rhombohedral CaSnF6 (calcium tin fluoride) in R-3, No. 148 by DFT-r2SCAN => rms displacement along one axis at 298 K (Ca) 0.123 Å, rms displacement along one axis at 298 K (Sn) 0.115 Å, rms displacement along one axis at 298 K (F) 0.172 Å
chalcopyrite CdSnSb2 by r2SCAN+rVV10 => rms displacement along one axis at 298 K (Cd) 0.152 Å, rms displacement along one axis at 298 K (Sn) 0.122 Å, rms displacement along one axis at 298 K (Sb) 0.125 Å
monoclinic Bi4MgO9 (bismuth magnesium oxide) in P2/c, No. 13 by DFT-r2SCAN => rms displacement along one axis at 298 K (Bi) 0.080 Å, rms displacement along one axis at 298 K (Mg) 0.116 Å, rms displacement along one axis at 298 K (O) 0.108 Å
cubic Ta-Mn-Co-Ga compound TaMnCoGa in F-43m, No. 216 by DFT-r2SCAN => rms displacement along one axis at 298 K (Ta) 0.050 Å, rms displacement along one axis at 298 K (Mn) 0.054 Å, rms displacement along one axis at 298 K (Co) 0.057 Å, rms displacement along one axis at 298 K (Ga) 0.060 Å
hexagonal CsMgCl3 (cesium magnesium chloride) in P63/mmc, No. 194 by r2SCAN+rVV10 => rms displacement along one axis at 298 K (Cs) 0.166 Å, rms displacement along one axis at 298 K (Mg) 0.130 Å, rms displacement along one axis at 298 K (Cl) 0.139 Å
monoclinic Ba2SrUO6 (barium strontium uranium oxide) in P21/c, No. 14 by DFT-r2SCAN => rms displacement along one axis at 298 K (Ba) 0.097 Å, rms displacement along one axis at 298 K (Sr) 0.080 Å, rms displacement along one axis at 298 K (U) 0.064 Å, rms displacement along one axis at 298 K (O) 0.117 Å
orthorhombic Sm2ThS5 (samarium thorium sulfide) in Pnma, No. 62 by DFT-r2SCAN => rms displacement along one axis at 298 K (Sm) 0.087 Å, rms displacement along one axis at 298 K (Th) 0.075 Å, rms displacement along one axis at 298 K (S) 0.089 Å
monoclinic AgCuCrF6 (silver copper chromium fluoride) in C2/c, No. 15 by r2SCAN+U => rms displacement along one axis at 298 K (Ag) 0.128 Å, rms displacement along one axis at 298 K (Cu) 0.118 Å, rms displacement along one axis at 298 K (Cr) 0.109 Å, rms displacement along one axis at 298 K (F) 0.143 Å